Simulation summary

Formula  Case  Theory  Remark  Result
amorphous Si3N4 with surface densities of 4.3 NH2 and 4.3 NH per nm²  reaction N-H* + AlHMe2 → N-AlMe2* + H2 (AlHMe2 = hydridodimethylaluminium), 1.16 nm² of surface per supercell  optB88-vdW//r2SCAN+rVV10  not checked against measurements; its edge-sharing tetrahedra may be unusually reactive; one patch of a glass that a learned potential made; the slab has a lower form  reaction energy from the separated reactants to the separated products -2.04 eV
the sublimation 1/2 Zr2(NMe2)6I2(s) → ZrC6H18IN3(g)  molecular crystal, space group P-1, 2 formula units per primitive cell  PBE0-D4//rev-vdW-DF2  the same calculation in rev-vdW-DF2 missed its lab check on differences between like compounds  electronic sublimation energy (no vibrational corrections) 107.6 kJ/mol; subl. enthalpy (298 K, ΔE_static − 2RT approximation) 102.7 kJ/mol
clean α-Al2O3(0001) surface  ordered monolayer of the carboxylic acid C11H5F17O2 (R-COOH → RCOO* + H*, R = 1H,1H,2H,2H-perfluorodecyl, H* on a surface anion), areal density 2.56 nm⁻², 1-molecule supercell  rev-vdW-DF2  this kind of calculation missed its lab check  film thickness from the topmost atom of the uncoated substrate to the topmost atom of the monolayer, ignoring hydrogen 10.9 Å
amorphous indium gallium zinc oxide with an atomic ratio of In:Ga:Zn = 5:1:6  O atom (bonded to 2 In and 1 Zn at 1.92 to 2.14 Å), pristine, quenched model 4  r2SCAN meta-GGA  such values missed their lab check; a learned potential made the glass  ¹⁷O quadrupolar coupling constant C_Q 4.64 MHz; asymmetry parameter of the nuclear quadrupole interaction 0.18
O vacancy in amorphous Ga–Zn–O with a cation ratio Ga:Zn of 1:5  -  HSE06 (relaxed in HSE06)  a learned potential made the glass; not checked against measurements; the RPA puts such levels lower in energy  σ over samples of E(+2/0), each charge state at its most stable site 0.14 eV
a Si dangling bond (backed by two Ge and one O) near the interface of HfO2/SiO2 on Si0.75Ge0.25(001) strained to Si  0.4 Å into the Si0.75Ge0.25 from interface 4, the lower (001) face of Si0.75Ge0.25 against SiO2, total charge 0, reaction: Si-H + H2O → Si-OH + H2  r2SCAN + transition-state theory with a kT/h prefactor  one path at one site in one model; not checked against measurements  log10(k_f/s⁻¹) with zero-point energy correction at 125 °C -15.8; log10(k_f/s⁻¹) with zero-point energy correction at 400 °C -3.9
antiparallel-stacked heterobilayer of ZrSe2 atop GaSe with the stacking sequence AbbA CbA  registry given bottom first, anions in caps, strained to a shared lattice constant a  HSE06 on r2SCAN+rVV10 geometries  not checked against measurements  valence-band maximum (VBM) at Γ vs. vacuum above the slab -6.148 eV; VBM weight on layer 1 from the bottom 0.00 %; VBM weight on layer 2 from the bottom 100 %; CB edge position (M point) vs. top vacuum level -5.041 eV; CBM weight on layer 1 from the bottom 1 %; CBM weight on layer 2 from the bottom 99 %
pristine p(2×2)-reconstructed Si(100) with buckled dimers  I atom (bonded to Si of the surface) of reacted TiI4 (split into I3Ti (on Si) and I (on Si)), at a coverage of 0.85/nm²  r2SCAN+rVV10  other products may be lower  adsorbate–surface I–Si bond length 2.50 Å; perpendicular height above the outermost heavy atom of the adsorbate-free substrate 1.9 Å